Simulation summary

| formula | system | method | remark | energy of mixing from ZrSeTe and ZrSeS as such sheets [meV/atom] |
|---|---|---|---|---|
| ordered ZrSeTe0.25S0.75 | nanosheet | MACE-MPA-0 (machine-learned potential) | doubtful: the cell and its end members may not have kept one structure | 7.789 |